Computed values

HfAl3 in I4/mmm, vacancy-mediated Al self-diffusion jump, initial site Al 2b, final site Al 4d, hop distance 2.96 Å, jump vector [0, -0.5, 0.25] in crystal coordinates, Strukturbericht D0_22 / PBEsol + a wind-force scattering model (remark: the same calculation in r2SCAN missed its lab check; the scattering model may not suit this case; its sign is often wrong in transition metals) / electromigration wind-force coefficient K, Z*_wind × ρ, with j parallel to the jump vector (negative = force in the direction of electron flow): -268 μΩ cm
Ta in Im-3m, vacancy-mediated jump of one Hf solute atom into an adjacent vacant Ta site, migration path of 2.86 Å, initial-to-final site vector (0.5, 0.5, 0.5) in crystal coordinates / PBEsol + a wind-force scattering model (remark: the same calculation in r2SCAN missed its lab check; its sign is often wrong in transition metals) / electromigration wind-force coefficient K, Z*_wind × ρ, with j parallel to the jump vector (negative = force in the direction of electron flow): 74 μΩ cm
Au in Fm-3m, vacancy-mediated jump of one Pd solute atom into an adjacent vacant Au site, migration path of 2.92 Å, initial-to-final site vector (0, 0.5, 0.5) in crystal coordinates / PBEsol + a wind-force scattering model (remark: the same calculation in r2SCAN missed its lab check) / electromigration wind-force coefficient K, Z*_wind × ρ, with j parallel to the jump vector (negative = force in the direction of electron flow): -69 μΩ cm
W in Im-3m, vacancy-mediated jump of one Ir solute atom into an adjacent vacant W site, migration path of 2.74 Å, initial-to-final site vector (0.5, 0.5, 0.5) in crystal coordinates / PBEsol + a wind-force scattering model (remark: the same calculation in r2SCAN missed its lab check; its sign is often wrong in transition metals) / electromigration wind-force coefficient K, Z*_wind × ρ, with j parallel to the jump vector (negative = force in the direction of electron flow): -351 μΩ cm